Calculated properties

When SrPd$_{4}$In$_{6}$ (I$\bar{4}$2m, no. 121) is calculated with DFT (r2SCAN), the bulk modulus is 83 GPa.

When Ni(IO$_{3}$)$_{2}$·4H$_{2}$O (P2$_{1}$/c, no. 14) is calculated with r²SCAN+rVV10, the bulk modulus is 27 GPa.

When La$_{3}$Au$_{2}$Ge$_{2}$ (C2/m, no. 12) is calculated with DFT (r2SCAN), the bulk modulus is 70 GPa.

We ran DFT (r2SCAN) on ZrRh3Al2 (P4/mmm) and found that its bulk modulus is 199 GPa.

We ran r²SCAN+U+rVV10 on KTiBr$_{3}$ (P1, no. 1) and found that its bulk modulus is 16 GPa.

When ZrPd$_{9}$Al$_{2}$ (P4/mmm, no. 123) is calculated with DFT (r2SCAN), the bulk modulus is 182 GPa.

We ran DFT (r2SCAN) on YCoAl$_{4}$ (Cmcm, no. 63) and found that its bulk modulus is 100 GPa.

We ran DFT (r2SCAN) on Pd$_{7}$Al$_{3}$ (C2/m, no. 12) and found that its bulk modulus is 175 GPa.

When Pd$_{4}$BiSb$_{12}$ (Im$\bar{3}$, no. 204) is calculated with r²SCAN+rVV10, the bulk modulus is 83 GPa.

When SmScGe (I4/mmm, no. 139) is calculated with DFT (r2SCAN), the bulk modulus is 74 GPa.

We ran DFT (r2SCAN) on MgPdZn$_{2}$Ga (Cmcm, no. 63) and found that its bulk modulus is 97 GPa.

We ran DFT (r2SCAN) on Sc4SnGeC2 (P-6m2) and found that its bulk modulus is 105 GPa.

When RuPd$_{3}$As$_{2}$ (Ibam, no. 72) is calculated with DFT (r2SCAN), the bulk modulus is 147 GPa.

When CoPt (Cmcm, no. 63) is calculated with DFT (r2SCAN), the bulk modulus is 233 GPa.

When LuMoO$_{4}$ (C2/c, no. 15) is calculated with r²SCAN+U, the bulk modulus is 175 GPa.

We ran r²SCAN+rVV10 on KInSe$_{2}$ (C2/c, no. 15) and found that its bulk modulus is 23 GPa.